DFT results

| Crystal | Symmetry | Case | Method | Remark | Surface formation energy [J/m^2] |
|---|---|---|---|---|---|
| Nb$_{2}$Ga$_{2}$Li$_{2}$O$_{9}$ (01$\bar{1}$3) surface | P$\bar{3}$c1 | - | r2SCAN meta-GGA | - | 0.99 |
| RbTlGa2Te3 | P2/m | (001) surface | r²SCAN+rVV10 | - | 0.30 |
| Tc$_{4}$C (10$\bar{1}$1) surface | R$\bar{3}$m | - | r2SCAN meta-GGA | - | 2.54 |
| TiPtO$_{4}$ (130) surface | Cmmm | - | r2SCAN meta-GGA | may be polar | 1.49 |
| ScMg$_{2}$KS$_{4}$ (01$\bar{1}$2) surface | P$\bar{3}$m1 | - | r2SCAN meta-GGA | - | 0.53 |
| AlCu$_{3}$S$_{4}$ (213) surface | I$\bar{4}$2m | - | r2SCAN meta-GGA | - | 0.64 |
| Re$_{2}$WHfN$_{6}$ (211) surface | Amm2 | - | r2SCAN meta-GGA | - | 2.44 |
| ReNbTe (311) surface | F$\bar{4}$3m | - | r2SCAN meta-GGA | may be polar | 1.94 |